Simulation summary

With rev-vdW-DF2, we obtain for a single Pd_Mo defect on a site 4.0 Å under the stepped (321) surface of Mo a h_Pd above the clean-surface top atomic plane of -3.96 Å, a Δr(Pd) relative to the lattice site of 0.06 Å, a shortest Pd–Mo distance of 2.73 Å, a net Bader charge of Pd of -0.81 e and a largest host-lattice atomic displacement u_max of 0.09 Å.
Calculations on an O atom (bonded to 4 Zn; 3.98 Å from the defect) at an O vacancy holding one H (charge +1; as H on metal; the missing O was bonded to 3 In and 1 Zn; nearest metals In at 2.0 Å, In at 2.3 Å, Zn at 2.6 Å, In at 2.7 Å and In at 3.6 Å) in amorphous indium zinc oxide with an atomic In:Zn ratio of 1:3 with r2SCAN meta-GGA (remark: such values missed their lab check; a learned potential made the glass) yield a ¹⁷O C_Q of 2.29 MHz and an electric-field-gradient (EFG) asymmetry η of 0.85.
Calculations on the reaction Si-N + CH3OH → Si-OCH3 + H-N of one molecule with one Si-N bond in SiBCN (amorphous, 8 at% H, model formula Si28B24N54C8H10) (at one 1.77 Å bond picked for a low transition state, with the attacked Si bonded to 3 N and 1 C, and the leaving N to 1 H, 1 B and 1 Si at angles of 108° and 146° to the bond) with PBE0-D3(BJ) on r2SCAN+rVV10 geometries (remark: barely checked against measurements; the glass is a bond-switching model; other bonds change too; this glass's gap and easiest reactions may be those of defects; probably about 0.2 eV too low, to judge by coupled cluster on molecules) yield an ETS (vs. free gas + empty glass) of -0.22 eV and a transition-state energy above the molecule's lowest state beside the bond of 0.10 eV.
Calculations on the Mg-Ge pair (Mg_Al–Ge_Al) in wurtzite aluminum nitride (charge state +1, total spin 1/2, point group approx. Cs) with HSE06 hybrid DFT yield a total spin population on the Al atoms of -0.01 electrons, a total spin population on the Ge atoms of 0.00 electrons, a total spin population on the Mg atoms of 0.03 electrons and a total spin population on the N atoms of 0.98 electrons.
With optB88-vdW//rev-vdW-DF2, we obtain for atomic W adsorbed on Si-terminated tetragonal WSi2(112) precovered with 4.8 I per nm² (1.24 nm² cell) (remark: the same calculation in rev-vdW-DF2 missed its lab check on clean surfaces) a formation energy, W(s) reference of 0.40 eV and a change in adsorbate binding energy from the clean surface (positive = weakened, negative = strengthened) of -1.04 eV.
Calculations on Ru2Al3 (I4/mmm) (Os2Al3-type, uniaxial tension along [110], other stress components relaxed) with r2SCAN meta-GGA (remark: past the first instability in r2SCAN) yield a volume change at 25% tensile strain of 17.3 %, a volume change at 27.5% tensile strain of 19.4 % and a volume change at 30% tensile strain of 21.3 %.
Calculations on a neutral vacant N site in NbN (niobium nitride) (P-6m2) with PBEsol on r2SCAN geometries (remark: not checked against measurements) yield a formation energy relative to N2 of 4.63 eV.
With r2SCAN+rVV10//rev-vdW-DF2, we obtain for the step c-[CH2CH2CH2CHCH2CH2CHCH](ad) → cod(ad) + H(ad) on the (100) facet of Ir (cod: 1,5-cyclooctadiene) (remark: the same calculation in rev-vdW-DF2 missed its lab check) an activation energy (Ea) relative to the adsorbed reactant state of 0.42 eV.